DFT results

cubic rocksalt (B1) AlN with 27.1% scandium substitution on the cation sublattice, σ = 0, single SQS configuration, Al₃₅Sc₁₃N₄₈ | PBEsol | lattice parameter a 4.181 Å
gas-phase dissociative electron attachment e⁻ + SiMe3(SH) → SiMe3 + SH⁻ | r2SCAN-D4//ωB97X-D3(BJ) (remark: not checked against measurements) | thermodynamic energy threshold E_thr at 0 K 1.67 eV
amorphous HfO₂ surface bearing 6.7 OH groups per nm², reaction O-H* + benzaldehyde → O-(benzaldehyde·H)*, A = 1.19 nm² per cell | ωB97M-V//r2SCAN+rVV10 (remark: not checked against measurements; one patch of a glass that a learned potential made) | adsorbed-product state energy with respect to the isolated reactants -0.85 eV
O at the coincidence interface of Ru(0001) with Ti(0001), one solute atom per 1.01 nm², matched at 16:13 surface cells, rotated by 13.9°, Ti strained by 2.2% and 2.2% | PBEsol (remark: not checked against measurements; an idealized interface, with no sites tried inside the Ti; a lower structure may exist) | energy change on moving the solute from an interstitial site in bulk Ru to the most stable segregation site -6.01 eV
H₂ adsorbed on the clean α-Al₂O₃(0001) surface, adsorbed without dissociation, 0.73/nm² | ωB97M-V//r2SCAN+rVV10 | E_ads (negative for stable adsorption) -0.21 eV
Br atom loss from gaseous NiClBr to form NiCl | CCSD(T)//ωB97X-D3(BJ) (remark: not checked against measurements) | bond dissociation energy (BDE) at 0 K 3.35 eV
dissociation of SiH₂(OH₂)⁺ into SiH₂⁺ and H₂O in the gas phase | ωB97M-V//ωB97X-D3(BJ) (remark: not checked against measurements) | 0 K dissociation energy 2.24 eV
an O vacancy near the interface of Hf0.5Zr0.5O2/SiO2 on Si(001), 0.4 Å into the amorphous SiO2 from interface 3, the second interface of SiO2 with Hf0.5Zr0.5O2, at a site bonded to 1 Hf + 1 Si + 1 Zr | HSE06 (remark: one site in one model; one charge is only metastable; not converged with the cell's size; this method missed its lab check; includes rebonding) | total mass-weighted displacement, +1/0 12.5 amu^½ Å
an isolated pair of neutral Ge and W atoms, lowest electronic state found, the interaction energy over the bare nuclei's repulsion | scalar-relativistic r2SCAN (remark: not checked against measurements; lacks spin-orbit coupling, which matters here) | φ(r = 1.6 Å) 0.000457 | φ(r = 1.8 Å) 9.77e-05 | φ(r = 2 Å) -7.26e-05 | φ(r = 2.2 Å) -0.000155
CsCl-type RuAl(110) / MnP-type NiSi(010) junction, lower crystal first, 9:4 ratio of surface cells, max. strain 2%, 9° between close-packed directions of adjacent crystals | r2SCAN (remark: an idealized interface; a lower structure may exist) | net Q_Bader/A of the bottom RuAl -0.3 e/nm² | net Bader charge per unit area on the top NiSi 0.3 e/nm²
an extra Al atom in fluorosilicate glass (SiOF) with 7% F, charge +1, Fermi level at mid-gap, mean over cells' lowest sites | HSE06 on r2SCAN geometries (remark: not checked against measurements; the glass is a bond-switching model) | dissolution energy with respect to a free Al atom -2.31 eV
rutile-type TiO₂ with 4 substitutional Ta and 1 vacancy, both on the Ti sublattice, per 16 formula units, lowest-energy arrangement identified, zero stress, space group F₂₂₂, ideal rutile cell setting with a ≤ b | PBEsol on r2SCAN+rVV10 geometries (remark: not checked against measurements; the rutile cell can't hold a distortion that may lower it) | a-axis Born effective charge averaged over the O atoms -3.00 e | site-averaged b-axis Born effective charge of oxygen -3.00 e | site-averaged BEC of O along c -3.47 e